Computed values

Formula; Space group; Case; experiment; Theory; Remark; Result
Zn3TeS2; Cc; -; -; derived from a search for surface states (r2SCAN+rVV10); may differ on a face or cut of like energy; semilocal Eg(surface)/Eg(bulk) 100 %
MgAg3Sn intermetallic; Cmcm, orthorhombic; -; -; r2SCAN+rVV10; -; formation energy -0.1 eV atom⁻¹
Sc2Se2S; C2/m, monoclinic; -; -; r²SCAN; -; "G-modulus 38 GPa; Young's modulus of elasticity 94 GPa"
Hg8Cd3MoTe12; P1; -; -; r2SCAN+rVV10; -; formation energy -0.2 eV atom⁻¹
TiV3O6; R3; -; -; r²SCAN; -; bulk modulus 220 GPa
Er2GaAl3 intermetallic; R-3m, rhombohedral; (10-17) face; -; r²SCAN; -; E_surf 1.4 J/m^2
Ni2GaS3 (nickel gallium sulfide); Cc, monoclinic; (1 3 -3) face; -; r²SCAN; -; E_surf 0.6 J/m^2
SrSi7P10; P1, triclinic; -; -; r²SCAN; -; "density 2.69 g/cm3; E_hull (compound itself excluded from the hull) -5 meV per atom; atomization energy per atom 4.14 eV atom⁻¹"
hafnium oxysulfide; P4/nmm, tetragonal; -; -; r²SCAN; -; volume per atom 13 Å³ per atom
NaPb2Se3 (sodium lead selenide); Immm, orthorhombic; (1 0 5) face; -; r2SCAN+rVV10; -; electron work function 5.0 eV
V4O7; P-1; -; band gap 0.15 eV; r2SCANh; -; "calculated minimum direct band gap 1.07 eV; density 4.75 g/cm3; E_hull (compound itself excluded from the hull) -2 meV per atom"
ErPSe4; P-1; -; -; the RPA on parting layers (on PBEsol's orbitals, with r2SCAN+D4's spacing and relaxation); -; ACFDT-RPA exfoliation energy E_exf 13.1 meV/Å²
Bi3TlSi6O18; P3, trigonal; -; -; r2SCANh; -; calculated Eg 3.0 eV
zirconium dialuminide; Fd-3m, cubic; -; ZrAl2 (P63/mmc): density 4.561 g/cm³ (X-ray density); r²SCAN; -; "density 4.57 g/cm3; E_hull (compound itself excluded from the hull) -53 meV per atom; atomization energy per atom 4.90 eV atom⁻¹; electronic DOS g(EF) 0.21 per eV per atom"
CeMoO4 (cerium molybdenum oxide); C2/c, monoclinic; -; -; r2SCAN+U; -; formation energy -2.9 eV atom⁻¹
Ba3Ir2Zn7 intermetallic; I4/mmm, tetragonal; -; -; r²SCAN; -; volume per atom 26 Å³ per atom
Sn15Mg16SiAs16P16; C2, monoclinic; -; -; HSEsol; -; magnetic moment per atom 0.0 Bohr magnetons per atom
SmMn2Si2 (samarium manganese silicide); I4/mmm, tetragonal; -; -; r²SCAN; 4f moments left out; magnetic moment per atom 0.0 Bohr magnetons per atom
MoGdO4Cl; C2/m, monoclinic; (0 0 1) face; -; r²SCAN; -; E_surf 0.3 J/m^2
NaLiCdO2; P3m1; -; -; r²SCAN; -; "G-modulus 27 GPa; Young's modulus of elasticity 73 GPa"
Ga2SiTe; I-42d, tetragonal; point defect P_i; -; r2SCAN+rVV10; with the framework broken; single-atom phosphorus binding energy in the host -2.26 eV
Y4AgSe3 (yttrium silver selenide); Cmmm, orthorhombic; point defect V_Y^{×}; -; r²SCAN; -; total magnetic moment difference (cell with one vacancy minus perfect cell) 0.00 μB
Li2TcI6 (lithium technetium iodide); R-3, rhombohedral; (0001) face; -; band alignment (HSE06, as a correction to r2SCAN+rVV10); -; "HSE06 min(CBO, VBO) vs. CdTe -0.67 eV; hybrid-functional (HSE06) hole barrier ΔEv from CdTe for the most stable surface 0.89 eV; ΔEc relative to CdTe (HSE06, most stable surface) -0.67 eV"
In2CuPSe2; I-4m2, tetragonal; -; -; r2SCAN+rVV10; -; magnetic moment per atom 0.0 Bohr magnetons per atom